## Q³ α-cristobalite SiO2(101) surface (4.9 SiOH nm⁻²), band of the Hf-N stretch of N bonded to two C and Hf (mixed with the skeletal bend at N bonded to two C and Hf; the lower in wavenumber of 2 such; one mode per cell) at the reacting site after the step O-H* + HfCp(NMe2)3 → O-Hf(C5H5)(NMe2)2* + HNMe2, 1.6 nm² cell
DFT (PBEsol) results
remark: not checked against measurements; the product may have lower forms; rough, from few k-points
total in-plane IR intensity per cell (both components added): 12 km/mol

## gaseous SiMeBr3, name: tribromo(methyl)silane
binary-encounter-Bethe (BEB) theory on Hartree-Fock orbitals with an ωB97M-V threshold results
remark: this method missed its lab check
peak value of the total electron ionisation cross-section Q_ion: 16.8 Å²

## amorphous multicomponent oxide with In, Ga and Zn cations in a mole ratio of 1:4:1, H that isn't a hydroxyl's at an O vacancy holding one H (charge 0; with one electron trapped on metals)
HSE06 on r2SCAN geometries results
remark: not checked against measurements; a learned potential made the glass; such forms are almost never the stable ones; most sites may ionize in a larger cell; some sites aren't minima in HSE06; some sites have a separate and much higher structure than the next lower charge's
¹H hyperfine Fermi contact term (21-site average): 71 MHz
min a_iso(¹H) over 21 sites: -23 MHz
highest ¹H isotropic hyperfine coupling A_iso among 21 sites: 592 MHz
1σ scatter of the ¹H Fermi contact coupling over 21 sites: 138 MHz
A_iso, ¹H (mean, 4 sites bonded to 1 Ga): 32 MHz
A_iso, ¹H (mean, 9 sites bonded to 2 Ga): 90 MHz

## zinc-blende GaAs (F-43m), interstitial Zn, charge +1, 1 unpaired electron
PBEsol (partly with r2SCAN force constants) + T-matrix results
remark: not checked against measurements; the defect's scattering is probably a little low; a charged defect's resonance can depend on the cell's size; leaves out scattering by the defect's spin or reorientation; from a small supercell, whose images affect the defect strongly
ν_res, lowest resonant scattering frequency of phonons, sharp or broad, from phase shifts: 3.6 THz

## amorphous In-Ga-Zn oxide (In:Ga:Zn = 1:1:4), H atom (neighbours Zn at 1.60 Å (which has 3 O), Zn at 1.89 Å (4 O); nearest O at 2.78 and 2.78 Å) at an O vacancy holding one H (charge 0; as H on metal; the missing O was bonded to 1 Ga and 2 Zn; nearest metals Zn at 1.7 Å, Ga at 1.8 Å, Zn at 2.1 Å, Zn at 3.1 Å and Zn at 3.2 Å)
LAK on r2SCAN geometries results
remark: not checked against measurements; a learned potential made the glass; it may ionize in a larger cell; this form is never the stable one in HSE06
¹H isotropic hyperfine parameter a: 141 MHz
principal hyperfine parameter A_ii of ¹H (smallest in magnitude): 138 MHz
¹H HFCC (intermediate-magnitude principal component): 139 MHz
principal ¹H hyperfine coupling constant of greatest magnitude: 147 MHz

## regular As-As bond near the Al2O3/As-terminated GaAs(001) interface, 1.0 Å into the GaAs from interface 1, the upper As-terminated (001) face of GaAs against Al2O3, at a site bonded to 1 As + 2 Ga
HISS results
remark: one site in one model; one charge is only metastable; the same calculation in HSE06 missed its lab check
trap energy E_T − E_V for the 0/-1 transition, with respect to the GaAs valence band: 1.72 eV

## a-In-Ga-O (cation ratio In:Ga = 1:2), Ga atom (bonded to 4 O; 3.42 Å from the defect) at interstitial H (charge -1; as H on metal; nearest metals In at 1.8 Å, In at 1.9 Å, Ga at 2.6 Å, Ga at 3.0 Å and Ga at 3.1 Å)
HSE06 on r2SCAN geometries results
remark: such values missed their lab check; a learned potential made the glass; usually not the lowest form at this charge; includes a lasting rearrangement of the glass
⁷¹Ga C_Q: 20.6 MHz

## gas-phase ligand-exchange reaction RhH(CO)4 + Ga(CH3)3 → Rh(CH3)(CO)4 + GaH(CH3)2
transition-state theory with Eckart tunneling on ωB97M-V//ωB97X-D3(BJ) results
remark: not checked against measurements; a far lower saddle may exist
log10 of the per-collision reaction probability at 100 °C in the high-pressure limit: -30.1
log10 of the per-collision reaction probability at 200 °C in the high-pressure limit: -24.9
log10 of the per-collision reaction probability at 300 °C in the high-pressure limit: -21.5
log10 of the per-collision reaction probability at 400 °C in the high-pressure limit: -19.1

## H-terminated Si(110) (one H per surface Si) after addition of 1.6 HCl per nm², recoil ejection of H from the surface, kick along the outward normal to the H atom, which has 1 H-Si bond to the surface and lies 1.12 Å below the highest atom, 1.25 nm² cell at 0 K, one trajectory after a recoil of 4.086 eV
r2SCAN molecular dynamics results
local moment μ_H (within atomic spheres, t = 1.95 fs): 0.00 Bohr magnetons
local moment μ_H (within atomic spheres, t = 4.07 fs): 0.00 Bohr magnetons
local moment μ_H (within atomic spheres, t = 6.24 fs): 0.00 Bohr magnetons
local moment μ_H (within atomic spheres, t = 10.89 fs): 0.32 Bohr magnetons
local moment μ_H (within atomic spheres, t = 17.52 fs): 0.36 Bohr magnetons
local moment μ_H (within atomic spheres, t = 27.1 fs): 0.38 Bohr magnetons

## cubic nickel disilicide (NiSi2) (Fm-3m), Rh solute, rich limits set by the pure elements or spontaneous vacancies, ignoring other compounds
PBEsol on r2SCAN geometries results
remark: the same calculation in r2SCAN missed its lab check; this route is in doubt
equilibrium activation energy for diffusion by the Ni vacancy mechanism, relative to its most stable site (Ni-rich limit): 7.23 eV
equilibrium E_a for Ni-vacancy-assisted diffusion from the ground-state site, Si-rich: 4.84 eV

## MoP (P-6m2), Re migration by the interstitial mechanism
DFT (r2SCAN) results
Bader charge on Re at the saddle point: 0.14 e
Re magnetic moment at the saddle point: 0 Bohr magnetons
relaxation volume at the saddle point: 26.6 Å3
minimum Re-P distance at the transition state: 2.21 angstrom
minimum Re-Mo distance at the transition state: 2.24 angstrom

## monoclinic zirconium oxide (P21/c), Mn-on-Zr substitution, charge 0, spin 3/2, about C1 symmetry, nucleus: Zr with 7 O at 2.04 to 2.26 Å, 3.12 Å from the atom with the most spin
hybrid DFT (HSE06) results
remark: hardly checked against measurements for such a metal; the isotropic part is numerically unsure by about 3 MHz; the isotropic part lacks core polarization
isotropic ⁹¹Zr HFCC: -5.66 MHz

## alpha-Al2O3 (R-3c), Ca on Al's site next to Cl on O's site, in its lowest form at each charge
hybrid DFT (HSE06) results
remark: not checked against measurements
Ω_rel for q = +2 with E_F at the valence-band maximum: 24.4 Å3
trace of the relaxation volume tensor for q = +2, E_F at the CBM: 40.8 Å3

## unsupported 6-cation-layer Hf0.5Zr0.5O2 (001) slab cleaved from the antipolar Pbca phase, indexed on a 10.0 × 5.2 × 5.1 Å cell, Hf and Zr in alternate planes, bare, doped with 2 N for O and 1 O vacancy per 53 Å² cell, dopants in the second cation layer
r2SCAN on r2SCAN+rVV10 geometries results
remark: the same calculation in r2SCAN+rVV10 missed its lab check; includes a lasting rearrangement of the host; includes a move of the O vacancy to the surface; the doped film is only metastable with the dopants in the middle; includes a lasting rearrangement of the host with the dopants in the middle; includes a rearrangement of a face with the dopants in the middle
dopant segregation energy ΔE_seg from the middle of the film (negative when favoured): -0.299 eV per N

## H–I bond cleavage in adsorbed HI, leaving H* and I*, on Ni2Al3(10-11) with Al termination
harmonic transition-state theory on rev-vdW-DF2 results
remark: this method missed its lab check on barriers; the saddle is mainly another motion than the bond's breaking
decadic logarithm of the forward rate coefficient in s⁻¹ at 200 °C: 12.3
decadic logarithm of the forward rate coefficient in s⁻¹ at 300 °C: 12.3
decadic logarithm of the forward rate coefficient in s⁻¹ at 400 °C: 12.4
log10 of the reverse rate coefficient in s⁻¹ per surface site at 300 °C, for unit coverages of the reacting species: -6.4
reactive sticking coefficient at 300 °C (log10): 0.0

## carbon on the oxygen site with added hydrogen near the interface of a-Al2O3 on a-InGa3Zn2O8, 5.9 Å into the amorphous InGa3Zn2O8 from interface 1
hybrid DFT (HSE06) results
remark: one site in one model; one charge is only metastable; the glass itself may hold the carrier; includes a wider rearrangement of the stack; this method missed its lab check
thermodynamic transition level ε(+3/+2) relative to the valence band maximum of amorphous InGa3Zn2O8: 3.29 eV

## amorphous multicomponent oxide with In, Ga and Zn cations in a mole ratio of 1:2:1, O atom (bonded to 2 Ga and 1 Zn; 2.94 Å from the defect) at an O vacancy (charge +2; the missing O was bonded to 2 In, 1 Ga and 1 Zn; nearest metals In at 2.3 Å, In at 2.5 Å, Ga at 2.5 Å, Zn at 2.5 Å and In at 3.3 Å)
DFT (r2SCAN) results
remark: not checked against measurements; a learned potential made the glass; without the cell's charged background, about 0.2 eV higher per unit of positive charge; with the core hole its sign may differ
O 1s XPS binding energy shift (initial-state approximation) referenced to the mean of all O sites in the defect-free film: 0.46 eV
initial-state contribution to the O 1s binding energy shift, referenced to the same atom with no defect present: 0.53 eV

## bilayer of H-WSTe (S-W-Te from the bottom) on H-WSTe (Te-W-S from the bottom) sliding from AbA BcB to AbA CaC stacking, sites lettered from the bottom, anions in capitals
DFT-LDA results
remark: not checked against measurements
line energy of a shear domain wall in the Frenkel-Kontorova model: 1.105 eV/nm
FK-model line energy of a tensile stacking boundary: 1.711 eV/nm
tensile soliton width (Frenkel-Kontorova model): 5.76 nm

## wurtzite aluminium nitride (P63mc), Au-on-Al substitution, charge +1, spin 3/2, about C3v symmetry, nucleus: Al with 4 N at 1.88 to 1.89 Å, 3.14 Å from the atom with the most spin, mean of 3 alike
hybrid DFT (HSE06) results
²⁷Al quadrupolar coupling constant: 3.57 MHz
η_Q: 0.09
atomic spin population (Voronoi partitioning): 0.004 electrons
N_s↑ − N_s↓ in the atom's PAW sphere: -0.001 electrons
site-projected net spin of p character (PAW sphere): -0.001 electrons
d-projected spin magnetization within the atom's PAW sphere: 0.003 electrons

## gas-phase formation of BH3 and CH4 from BH2CH3 and H2 by protonolysis
PW6B95-D3(BJ)//ωB97X-D3(BJ) results
remark: the same calculation in ωB97M-V missed its lab check on activation energies
enthalpy of the singlet transition state relative to the separated reactants at 298 K: 66.0 kJ/mol

## a-In-Zn-O (cation ratio In:Zn = 2:1), O atom (bonded to 2 In and 2 Zn; 2.90 Å from the defect) at interstitial H (charge +1; as a hydroxyl; nearest metals In at 2.6 Å, In at 2.6 Å, In at 2.6 Å, In at 2.7 Å and Zn at 2.8 Å)
LAK on r2SCAN geometries results
remark: such values missed their lab check; a learned potential made the glass; includes a lasting rearrangement of the glass
¹⁷O quadrupolar coupling constant C_Q: -3.36 MHz

## amorphous multicomponent oxide with In, Ga and Zn cations in a mole ratio of 3:2:1, O atom (bonded to 2 In and 2 Ga; 3.92 Å from the defect) at interstitial H (charge -1; as a hydroxyl; nearest metals Ga at 2.4 Å, Ga at 2.5 Å, In at 2.6 Å, In at 2.9 Å and Ga at 3.3 Å)
DFT (r2SCAN) results
remark: not checked against measurements; a learned potential made the glass; metals trap two of the electrons, and in HSE06 such forms are almost never as stable as charge +1; without the cell's charged background, about 0.2 eV higher per unit of positive charge; with the core hole its sign may differ
O 1s XPS binding energy shift (initial-state approximation) referenced to the mean of all O sites in the defect-free film: 0.41 eV
initial-state contribution to the O 1s binding energy shift, referenced to the same atom with no defect present: 0.07 eV

## the reaction MoH2Cp2* → MoHCp2* + H* on Mo(321) precovered with 6.6 CO per nm², 1.67 nm² cell
rev-vdW-DF2 results
remark: this method missed its lab check on clean surfaces' barriers
apparent activation barrier, referenced to the gas-phase reactant: -3.17 eV
transition-state energy relative to that on the clean surface, both referenced to the gas phase: 1.30 eV

## Al4Sb3As (P-43m), I on Sb's site, an ordered alloy
G0W0@r2SCAN + r2SCAN+rVV10 relaxation energies results
remark: spin-orbit coupling matters here, and is left out; a charge may not be stable; not converged with the cell's size; not checked against measurements
(2+/1+) charge transition level above the VBM: 1.28 eV
(1+/0) charge transition level above the VBM: 1.27 eV